DFT results

Compound & Symmetry & Case & Theory & Remark & Formation energy per atom [eV atom⁻¹] \\
\hline
Al$_{2}$GeP$_{4}$Sn & Amm2 & Amm2 ordering, 100% unlike pairs & LDA & doubtful: it includes the strain energy of another functional's geometry & -0.17 \\
ScZr4In & Cmmm & - & rev-vdW-DF2 & - & -0.17 \\
BaHf$_{3}$O$_{9}$Pb$_{2}$ & Cmmm & - & HSE & - & -2.94 \\
Nb$_{2}$Re$_{2}$Se$_{5}$Te$_{3}$ & P3m1 & - & HSE & doubtful: it includes the strain energy of another functional's geometry & -0.44 \\